{"compound": "Ni3(AsO4)2", "space_group": "No. 64", "method": "a search for hops corrected in HSE06 (with a learned potential, which alone relaxed some or all structures)", "HSE06 diffusion barrier for interstitial copper along the most favourable path [eV]": 0.994}
{"compound": "CaV2O6", "space_group": "C2/m", "method": "a search for hops corrected in HSE06 (with a learned potential, which alone relaxed some or all structures)", "remark": "here with no correction for the supercell's size", "HSE06 diffusion barrier for interstitial copper along the most favourable path [eV]": 0.337}